{"compound": "VPd4Au3", "space_group": "Fmmm", "system": "-3% biaxial strain in the (001) plane", "method": "r²SCAN", "remark": "doubtful: the cells may be in different spin or electronic states, so their differences needn't come from the stated change", "lattice strain perpendicular to the (001) planes [%]": 4.511}
{"compound": "Ti4CoCu3", "space_group": "I4mm", "system": "+0.8% biaxial strain in the (001) plane", "method": "r²SCAN", "lattice strain perpendicular to the (001) planes [%]": -1.035}
{"compound": "Pt5CuP", "space_group": "P4/mmm", "system": "+0.75% biaxial strain in the (001) plane", "method": "r²SCAN", "lattice strain perpendicular to the (001) planes [%]": -0.833}
{"compound": "Y4RuNi3", "space_group": "I4/mmm", "system": "+1.5% biaxial strain in the (001) plane", "method": "r²SCAN", "lattice strain perpendicular to the (001) planes [%]": -1.250}
{"compound": "ZrIrGa5", "space_group": "P4/mmm", "system": "-1% biaxial strain in the (001) plane", "method": "r²SCAN", "lattice strain perpendicular to the (001) planes [%]": 0.859}
{"compound": "PtNi6Au", "space_group": "P4/mmm", "system": "-1.5% biaxial strain in the (001) plane", "method": "GGA-PBEsol", "lattice strain perpendicular to the (001) planes [%]": 1.816}
{"compound": "YTi2N3", "space_group": "I4/mmm", "system": "+1% biaxial strain in the (001) plane", "method": "r²SCAN", "lattice strain perpendicular to the (001) planes [%]": -0.519}
{"compound": "Zr5TaSi4", "space_group": "P4/m", "system": "+1.2% biaxial strain in the (001) plane", "method": "r²SCAN", "lattice strain perpendicular to the (001) planes [%]": -1.038}
{"compound": "TiCoNi2", "space_group": "P4/mmm", "system": "+2% biaxial strain in the (001) plane", "method": "GGA-PBEsol", "lattice strain perpendicular to the (001) planes [%]": -2.060}
{"compound": "FeGaO4", "space_group": "I41md", "system": "+1.6% biaxial strain in the (001) plane", "method": "r²SCAN", "lattice strain perpendicular to the (001) planes [%]": -0.927}
{"compound": "Ag2Bi2ZrO4Se2", "space_group": "I4/mmm", "system": "+1.5% biaxial strain in the (001) plane", "method": "r²SCAN", "lattice strain perpendicular to the (001) planes [%]": -1.169}
{"compound": "YFeB", "space_group": "P4/nmm", "system": "+1% biaxial strain in the (001) plane", "method": "GGA-PBEsol", "lattice strain perpendicular to the (001) planes [%]": -0.910}
{"compound": "Sr5CaCd4", "space_group": "P4/mmm", "system": "-1% biaxial strain in the (001) plane", "method": "r²SCAN", "lattice strain perpendicular to the (001) planes [%]": 0.853}
{"compound": "Hf2VIn", "space_group": "P4/mmm", "system": "+0.5% biaxial strain in the (001) plane", "method": "r²SCAN", "lattice strain perpendicular to the (001) planes [%]": -0.729}
{"compound": "Pt4NiCu5", "space_group": "P4/mmm", "system": "-1% biaxial strain in the (001) plane", "method": "r²SCAN", "lattice strain perpendicular to the (001) planes [%]": 1.771}
{"compound": "Nb12MoW3", "space_group": "I4/mmm", "system": "-1% biaxial strain in the (001) plane", "method": "r²SCAN", "lattice strain perpendicular to the (001) planes [%]": 0.985}
{"compound": "SrSb4O6Br2", "space_group": "I4/mmm", "system": "-1.5% biaxial strain in the (001) plane", "method": "HSE06+D3", "lattice strain perpendicular to the (001) planes [%]": 2.570}
{"compound": "ordered Hg0.4Zn0.6Te", "space_group": "I-4m2", "system": "-1.5% biaxial strain in the (001) plane", "method": "r²SCAN", "lattice strain perpendicular to the (001) planes [%]": 1.775}
{"compound": "α-NbO2", "system": "+1% biaxial strain in the (001) plane", "method": "HSE", "lattice strain perpendicular to the (001) planes [%]": -0.791}
{"compound": "MgCd2Hg2Se5", "space_group": "I-4m2", "system": "-0.8% biaxial strain in the (001) plane", "method": "HSE", "lattice strain perpendicular to the (001) planes [%]": 1.129}
{"compound": "V4CrCo3", "space_group": "P4/mmm", "system": "+2% biaxial strain in the (001) plane", "method": "GGA-PBEsol", "lattice strain perpendicular to the (001) planes [%]": -2.231}
{"compound": "stannite Cu2HgSnSe4", "system": "-2% biaxial strain in the (001) plane", "method": "r²SCAN", "lattice strain perpendicular to the (001) planes [%]": 2.680}
{"compound": "CaZnSiGeN4", "space_group": "I-4", "system": "+2% biaxial strain in the (001) plane", "method": "HSE", "lattice strain perpendicular to the (001) planes [%]": -3.663}
{"compound": "Ta3Cr2", "space_group": "I4/mmm", "system": "+3.6% biaxial strain in the (001) plane", "method": "r²SCAN", "lattice strain perpendicular to the (001) planes [%]": -3.031}
{"compound": "Cr5Ir", "space_group": "P4/mmm", "system": "+1.5% biaxial strain in the (001) plane", "method": "GGA-PBEsol", "lattice strain perpendicular to the (001) planes [%]": -1.359}
{"compound": "ScBi2SeS3Cl", "space_group": "Cm", "system": "-0.75% biaxial strain in the (001) plane", "method": "HSE", "remark": "doubtful: a label or description may not fit the structure that was computed", "lattice strain perpendicular to the (001) planes [%]": 0.508}
{"compound": "Ca2AuCu4As3", "space_group": "P-4m2", "system": "+2.4% biaxial strain in the (001) plane", "method": "r²SCAN", "lattice strain perpendicular to the (001) planes [%]": -2.586}
{"compound": "Ag2InSbSe4", "space_group": "I-4m2", "system": "+1% biaxial strain in the (001) plane", "method": "r²SCAN", "lattice strain perpendicular to the (001) planes [%]": -0.867}
{"compound": "BaCu2SnGe", "space_group": "I4mm", "system": "+2.4% biaxial strain in the (001) plane", "method": "r²SCAN", "lattice strain perpendicular to the (001) planes [%]": -2.270}
{"compound": "Ti2Co3Al", "space_group": "P4/mmm", "system": "-1.5% biaxial strain in the (001) plane", "method": "GGA-PBEsol", "lattice strain perpendicular to the (001) planes [%]": 1.623}
{"compound": "Sc2ZrPd", "space_group": "P4/mmm", "system": "-1% biaxial strain in the (001) plane", "method": "r²SCAN", "lattice strain perpendicular to the (001) planes [%]": 1.253}
{"compound": "CoPt3Al12", "space_group": "P4/mmm", "system": "-2.25% biaxial strain in the (001) plane", "method": "r²SCAN", "lattice strain perpendicular to the (001) planes [%]": 1.555}